Calculated properties

A vacant indium site adjacent to tungsten substituting for indium in indium gallium zinc oxide (InGaZnO$_{4}$) (P2/m) (Ga and Zn ordered in rows, charge +2, spin 1, on the In site with 6 O at a mean 2.19 Å and the In site with 6 O at a mean 2.19 Å, about C2 symmetry) was studied in HSE06, where its total net spin on gallium atoms equals 0.00 electrons, its total net spin on indium atoms equals -0.02 electrons, its total net spin on oxygen atoms equals 2.00 electrons, its total net spin on tungsten atoms equals 0.00 electrons and its total net spin on zinc atoms equals 0.02 electrons.

Nitrogen substituting for oxygen adjacent to gallium substituting for silicon in α-quartz silicon(IV) oxide (P3$_{2}$21) (charge +1, spin 1/2, about C1 symmetry) was studied in PBEsol on HSE06 geometries, where its total net spin on gallium atoms equals 0.00 electrons, its total net spin on nitrogen atoms equals 0.61 electrons, its total net spin on oxygen atoms equals 0.37 electrons and its total net spin on silicon atoms equals 0.02 electrons.

A vacant gallium site adjacent to silicon substituting for gallium in gallium mononitride (GaN) (charge 0, spin 1, about C1 symmetry) was studied in HSE06 (remark: the ground state is unsure), where its total net spin on gallium atoms equals -0.03 electrons, its total net spin on nitrogen atoms equals 2.02 electrons and its total net spin on silicon atoms equals 0.00 electrons.

Tungsten substituting for gallium in beta-gallium sesquioxide (charge +2, spin 1/2, on the Ga site with 6 O at a mean 2.00 Å, about Cs symmetry) was studied in HSE06, where its total net spin on gallium atoms equals 0.05 electrons, its total net spin on oxygen atoms equals 0.19 electrons and its total net spin on tungsten atoms equals 0.76 electrons.

Within DD-PBE0 on HSE06 geometries, a native gallium interstitial in gallium monophosphide (GaP) (charge +2, spin 1/2, about Td symmetry) is found to have a total net spin on gallium atoms of 0.60 electrons and a total net spin on phosphorus atoms of 0.40 electrons.